## BaMg5Bi4 (P-3m1)
Meep, on r2SCAN with the gap of HSE06 results
wire-grid polarizer extinction ratio at 193 nm: 7.8 dB
TM transmittance of the wire-grid polarizer at 193 nm: 26 %

## Y3CoO6 (Cmc21)
Meep, on r2SCAN with the gap of HSE06 results
wire-grid polarizer extinction ratio at 193 nm: 13.1 dB
TM transmittance of the wire-grid polarizer at 193 nm: 48 %